Calculated properties

crystal; symmetry; system; functional; remark; result
CaHfIr2Al; I-4m2, no. 119; -; HSE12s; -; bulk modulus B_0 131 GPa
YLu3O8; Cm, no. 8; -; r2SCAN meta-GGA; doubtful; directionally averaged hole effective mass (harmonic mean) 2.091 m0
CdHgZn2S4; Cm; +1.5% uniaxial strain along [010], other dimensions held; GW (G0W0@HSE06); -; calculated smallest valence-to-conduction band gap at the same k-point 2.336 eV
In2Ga2PAs3; P3m1, no. 156; +3.6% uniaxial deformation along [0001]; DFT-LDA; without LO-TO splitting; maximum zone-center phonon frequency (no LO-TO splitting) 316 cm-1